Computed values

TaSi4C5 (P3m1), +1.5% biaxial strain in the (0001) plane by r2SCAN -> density of electronic states g(E) within roughly 0.2 eV on either side of the Fermi level 0.234 states/eV per atom, ΔE vs. the undeformed cell 8.068 meV per atom, mean in-plane stress σ_∥ (positive = tensile) 7.673 GPa